Computed values

crystal  space group  method  mean electron effective mass [m_e]
trigonal GaAl5NAs5  P3m1, trigonal  HSEsol  0.15
rhombohedral CsNbI6  R-3m, rhombohedral  r²SCAN+D3(BJ)  0.50